At the LAK on r²SCAN geometries level, an O vacancy (charge +1; the missing O was bonded to 2 In and 1 Ga; nearest metals In at 1.9 Å, Ga at 2.2 Å, In at 2.2 Å, Zn at 3.8 Å and In at 3.9 Å) in amorphous phase of In-Ga-Zn-O with 2:1:1 cation stoichiometry (remark: not checked against measurements; a learned potential made the glass; this form is never the stable one in HSE06) shows a standard deviation of the full EPR spectrum due to In, Ga and H hyperfine splittings of 363.5 mT, a square root of the second central moment of the full EPR spectrum due to In, Ga and H hyperfine interactions without the nucleus contributing most of 5.3 mT and a spin PR (fraction of the ~170-atom supercell) of 0.039.
At the LC-ωPBE-D3(BJ)/SMD//B3LYP-D4 level, the Ti(OH)₃-NHTi(OH)₃ + H₂SO₄ reaction in water (Ti–N cleavage, cluster model of an oxidized Ti nitride surface) (via initial addition of the incoming ligand to the metal, 1 M etchant as a preformed complex, 3 added explicit waters) (remark: this method missed its lab check; includes the metal's uptake of water; the metal may hold too few waters; forms with a further bridge, which can be much lower, were left out) shows a Gibbs free energy of association of the separated reactants into the reactant complex at 25 °C of -48.5 kJ/mol, a free energy of the Ti–O bond-forming transition state TS1 relative to the isolated reactants at 25 °C of -41.7 kJ/mol, a free energy of intermediate 1 (bond not yet cleaved, new ligand other than water bound to the metal) at 25 °C with respect to the separated reactants of -90.2 kJ/mol, a Gibbs energy at 25 °C of the second transition state, where the titanium–oxygen bond forms, referenced to infinitely separated reactants of -58.7 kJ/mol, a ΔG of the second intermediate vs. separated reactants (bond intact, new ligand other than H2O on the metal, 25 °C) of -87.5 kJ/mol and a Gibbs free energy change from the separated reactants to the product complex at 25 °C of -129.3 kJ/mol.
At the RPBE + transition-state theory with r²SCAN vibrations level, the Cu vacancy on fcc Cu(111) (ideal cut) (remark: the same calculation in r2SCAN missed its lab check on pure metals' adatoms) shows a lg D_defect (D in cm²/s, 300 °C) of -7.7, a log10 of the thickness–diffusivity product δD_s for surface diffusion in cm³ s⁻¹ at 100 °C of -27.7, a log10 of the thickness–diffusivity product δD_s for surface diffusion in cm³ s⁻¹ at 300 °C of -21.3 and a log10 of the thickness–diffusivity product δD_s for surface diffusion in cm³ s⁻¹ at 400 °C of -19.6.
According to ωB97M-V//ωB97X-D3(BJ), the gas-phase dissociation InMe2F⁻ → InMeF⁻ + CH3 (remark: not checked against measurements) has an energy of dissociation at 0 K of 1.42 eV.
At the G₀W₀@r²SCAN + r²SCAN relaxation energies level, As_O in corundum-type Ga₂O₃ (remark: the host's gap may be too narrow; not converged with the cell's size; not checked against measurements) shows a (+1/−1) level relative to the valence band maximum of 3.63 eV.
At the ωB97M(2)//PBE0-D3(BJ) level, the gas-phase reaction Ba(OtBu)2 → Ba(OtBu) + OtBu (remark: not checked against measurements) shows a BDE_298 of 389.1 kJ/mol.
At the ωB97M(2)//PBE0-D3(BJ) level, the gas-phase reaction SiFI3 → SiFI2 + I shows a ΔH_298K of reaction of 293.5 kJ/mol.
According to DD-PBE0, holes self-trapped as a peroxide in the +2 charge state in amorphous indium zinc oxide (In:Zn atomic ratio 2:1) (on atoms within a few Å of an O site at the top of the valence band, originally bonded to Zn at 1.98 Å, Zn at 1.98 Å, In at 2.09 Å, In at 2.21 Å, Fermi level at the conduction band minimum, against the perfect film) (remark: a learned potential made the glass; not checked against measurements, and a related check on crystals missed; one site in one model) has a ΔE_f (charge +2) of 2.98 eV.
At the r²SCAN+rVV10 level, Hf-substituted wurtzite Al₀.₆₇Sc₀.₃₃N (cation-site fraction 18.8%) with compensating cation vacancies (cation-site fraction 6.25%) (no applied stress, one SQS realization with cell contents Al₂₀Sc₁₆Hf₉N₄₈) (remark: this method missed its lab check) shows an ε_∞,⊥ of 5.61 and an ε∞ (E ∥ c) of 6.20.
According to LAK on r²SCAN geometries, an O atom (bonded to 2 In and 1 Ga; 2.56 Å from the defect) at an O vacancy holding one H (charge +1; as H on metal; the missing O was bonded to 1 In and 2 Ga; nearest metals Ga at 2.1 Å, Ga at 2.5 Å, In at 3.1 Å, Ga at 3.2 Å and Ga at 3.6 Å) in amorphous In-Ga oxide (In:Ga = 2:1) (remark: such values missed their lab check; a learned potential made the glass) has an electric quadrupole coupling constant C_Q of the O-17 nucleus of 4.53 MHz.
At the LAK on r²SCAN geometries level, a Ga atom (with a share of the trapped electrons; neighbours O at 1.85, 1.87 and 1.98 Å; nearest metal Ga at 2.60 Å; 1.66 Å from the defect) at an O vacancy (charge 0; the missing O was bonded to 2 Ga and 1 Zn; nearest metals Ga at 1.5 Å, Ga at 1.7 Å, Zn at 2.2 Å, Ga at 3.2 Å and Ga at 3.3 Å) in amorphous Ga-Zn mixed oxide with a molar Ga-to-Zn ratio of 2:1 (remark: such values missed their lab check; a learned potential made the glass) shows a gallium-71 quadrupolar coupling C_Q of 24.3 MHz and an asymmetry η_Q of the quadrupole coupling tensor of 0.54.
At the r²SCAN with HSE06 band edges level, Er_Zr in ZrSiO₄ (I4₁/amd) (chemical potentials referenced to the elemental phases) (remark: the guest's 4f shell is frozen; not checked against measurements) shows a formation energy with the Fermi level at midgap of 0.52 eV and a lowest-formation-energy charge state at midgap of -1 e.
According to DFT-r2SCAN, a Zn atom (bonded to 4 O at 1.90 to 2.04 Å) in amorphous phase of In-Ga-Zn-O with 2:1:2 cation stoichiometry (no defects, quench #3) (remark: such values missed their lab check; a learned potential made the glass) has a ⁶⁷Zn C_Q of -17.7 MHz and an asymmetry η_Q of the quadrupole coupling tensor of 0.38.
According to r²SCAN+rVV10, RuCpEt(CO)2 adsorbed on Mo(110), with half a layer of O in threefold hollows (2×1) (coverage 0.89 per nm², intact) has a Bader net charge on the adsorbed molecule or its fragments of -1.05 e and a work function change upon adsorption of -1.03 eV.
According to ωB97M-V//ωB97X-D3(BJ), the gas-phase dissociative ionization e⁻ + CF3CF2CHF2 → n-C3F7⁺ + H + 2 e⁻ (parent molecule: 1,1,1,2,2,3,3-heptafluoropropane) has a thermochemical threshold at 0 K of 13.38 eV.
According to DFT-HSE06, D024 ZrPt3 (P63/mmc) (r2SCAN structure) has a resistivity–mean free path product for transport along a, constant-λ approximation of 84.4 ×10⁻¹⁶ Ω m², a c-axis ρ₀λ figure of merit in the constant-mean-free-path approximation of 41.9 ×10⁻¹⁶ Ω m² and a constant-mean-free-path ρλ (harmonic mean over the three principal axes) of 63.0 ×10⁻¹⁶ Ω m².
At the r²SCAN+rVV10 level, lone Sn atom on a substrate-free pristine 1H-MoSe₂ single layer (at the site where it adsorbs) (remark: this method missed its lab check) shows an out-of-plane distance from the centre plane of the sheet of 4.28 Å.
At the r²SCAN on r²SCAN+rVV10 geometries level, a surface S atom (bonded to H and Zn, and to Si of the adsorbate; 0.1 Å below the adsorbate-free surface's top heavy atom) beside the adsorbed product of the step S-H* + SiMe3(NMe2) → S-SiMe3* + HNMe2 on zinc-blende ZnS(110), with one H2S for each top Zn, a third of them split into SH and H (surface coverage 0.82 nm⁻²) (remark: the surface is metastable, as it has a lower form; the product may have lower forms) shows a S Bader charge (ground state) of -0.65 e and a Bader atomic charge q(S) in the core-hole final state, hole charge counted of -0.45 e.
According to optB88-vdW//rev-vdW-DF2, Al(N(CH3)2)2(acac) adsorbed on Al-terminated RuAl(100) (acac: acetylacetonate) (remark: the same calculation in rev-vdW-DF2 missed its lab check on binding energies) has a ΔG_ads (harmonic approximation, 200 °C, 10 Pa) of -1.88 eV, a ΔG_ads (harmonic approximation, 300 °C, 10 Pa) of -1.51 eV and a ΔG_ads (harmonic approximation, 400 °C, 10 Pa) of -1.16 eV.
According to HSE06 ΔSCF on r²SCAN+rVV10 geometries, a C atom (in C6H18HfN3O3; bonded to 3 H and N; one of 5 alike) of the adsorbed product of the step O-Hf(NMe2)3* + O3 → O-Hf(NMe2)2(NMeCH2-OOOH)* (earlier: Hf(NMe2)4 binds at O-H and loses NMe2 as HNMe2) on OH-terminated m-HfO₂(1̄11) (terminal OH: 2.3 nm⁻², bridging OH: 2.3 nm⁻²) (surface coverage 0.76 nm⁻²) (remark: its lab check passed, but had no case like this; the product may have lower forms) has a C 1s binding energy (referenced to the vacuum level of the adsorbate-free surface, calibrated to one measured line) of 290.27 eV.
At the optB88-vdW//rev-vdW-DF2 level, the reaction Ni(dmap)2* → Ni(dmap)* + dmap* on Ni/Si-terminated NiSi(111) (dmap: 1-dimethylamino-2-propoxide) (remark: this method puts whole depositions too far uphill) shows a ΔE_rxn (species adsorbed separately) of -3.15 eV.
At the RPBE on r²SCAN+rVV10 geometries level, single Mn atom on unsupported graphene with one V_C point defect (remark: not checked against measurements; leaving the opening costs more) shows a barrier to cross the sheet from its landing position of 2.86 eV.
According to r²SCAN+rVV10, the band of the bend of OH bonded to Ge (the higher in wavenumber of 2 such; 2 modes per cell) at the reacting site after the step O-H* + SiMe3(NMe2) → O-SiMe3* + HNMe2 on Ge(100)-(2×1) surface made up of H–Ge–Ge–OH dimers with all OH groups on one side of the row (1.3 nm² surface cell) (remark: the product may have lower forms) has an intensity-weighted mean harmonic frequency of 1004 cm-1 and a harmonic wavenumber with deuterium substituted for hydrogen of 740 cm-1.
According to DD-PBE0 on HSE06 geometries, Pᵢ in cubic InP (F4̄3m) (charge +2, spin 1/2, about C3v symmetry, nucleus: In with 5 P at 2.50 to 2.91 Å, 2.91 Å from the atom with the most spin, mean of 3 alike) (remark: this charge is never the stable one) has an atomic spin population (Voronoi partitioning) of 0.010 electrons.